At the PBEsol level, Th4N4BrCl3 (I4mm) shows a volume of 19.2 Å³ per atom. At the HSE03 level, AuKBaF<sub>6</sub> (C2, no. 5) shows a volume of 19.8 Å³ per atom.